Calculated properties

Q: What does r2SCAN give for BaPt3Ga4 in P4/mmm (no spin)?
A: The heat of formation is -0.77 eV per atom.

Task: estimate the r2SCAN result for YAgB4S8 in C2, monoclinic.
Answer: heat of formation -0.73 eV per atom

Q: What does r2SCAN+rVV10 give for TlIr3S5 in C2/m, monoclinic?
A: The heat of formation is -0.41 eV per atom.

Task: estimate the r2SCAN+rVV10 result for europium thiosilicate in P21, monoclinic.
Answer: heat of formation -1.80 eV per atom

Task: estimate the r2SCAN result for CaNbO3 in Pnma, orthorhombic.
Answer: heat of formation -3.06 eV per atom

Q: What does r2SCAN give for AgCuO2 in P21/c, monoclinic?
A: The heat of formation is -0.49 eV per atom.

Q: What does r2SCAN give for Co2H in Pnnm, orthorhombic?
A: The heat of formation is 0.07 eV per atom.

Task: estimate the r2SCAN+U result for NiCoF6 in P21/c, monoclinic.
Answer: heat of formation -1.97 eV per atom

Q: What does r2SCAN give for Zr3Os5Be in P-62m, hexagonal?
A: The heat of formation is -0.23 eV per atom.

Q: What does r2SCAN give for RbTl4Br5 in C2/m, monoclinic?
A: The heat of formation is -1.17 eV per atom.

Task: estimate the r2SCAN result for Na2LiAlH6 in Fm-3m, cubic.
Answer: heat of formation -0.30 eV per atom

Task: estimate the PBE result for Ca2ScSbO6 in P21/c.
Answer: heat of formation -2.68 eV per atom